First-principles data

According to HSE06 on r2SCAN geometries, an O atom (bonded to 2 In and 2 Zn; 3.93 Å from the defect) at an O vacancy (charge 0; the missing O was bonded to 3 In; nearest metals In at 1.8 Å, In at 1.9 Å, In at 2.3 Å, Ga at 3.2 Å and Zn at 3.6 Å) in a-InGaZnO4 at a low density of 4.75 g/cm³ (remark: such values missed their lab check; a learned potential made the glass) has a ¹⁷O quadrupole coupling constant (C_Q) of 2.40 MHz.